## bare TiN(100), ordered monolayer of the phosphonic acid C11H25O4P (R-PO(OH)2 → RPO3H* + ½ H2, R = 11-hydroxyundecyl)
r2SCAN+rVV10 on rev-vdW-DF2 geometries results
remark: not checked against measurements; a small difference, which magnifies errors
differential reaction energy per molecule from 3.20 to 3.74 molecules/nm² (negative = favorable): -5.0 eV
differential reaction energy per molecule from 3.74 to 4.48 molecules/nm² (negative = favorable): -4.6 eV

## clean (-111) surface of monoclinic ZrO2, ordered monolayer of the carboxylic acid C12H24O3 (R-COOH → RCOO* + H*, R = 11-hydroxyundecyl, H* on a surface anion)
BEEF-vdW on rev-vdW-DF2 geometries results
remark: not checked against measurements; a small difference, which magnifies errors
differential reaction energy per molecule from 2.25 to 4.51 molecules/nm² (negative = favorable): -1.8 eV

## uncoated GaN(10-10) substrate, ordered monolayer of the phosphonic acid C8H19O3P (R-PO(OH)2 → RPO3H* + H*, R = octyl, H* on a surface anion)
BEEF-vdW on rev-vdW-DF2 geometries results
remark: not checked against measurements; a small difference, which magnifies errors; at one density or more, protons moved, so the layer isn't quite the equation's product
differential reaction energy per molecule from 2.43 to 3.04 molecules/nm² (negative = favorable): -5.4 eV
differential reaction energy per molecule from 3.04 to 4.06 molecules/nm² (negative = favorable): -1.8 eV

## clean silver (111) surface, ordered monolayer of the alkyne C8H6 (R-C≡CH → RCC* + ½ H2, R = phenyl)
r2SCAN+rVV10 on rev-vdW-DF2 geometries results
remark: not checked against measurements; a small difference, which magnifies errors
differential reaction energy per molecule from 3.47 to 3.97 molecules/nm² (negative = favorable): -1.3 eV
differential reaction energy per molecule from 3.97 to 4.63 molecules/nm² (negative = favorable): -0.8 eV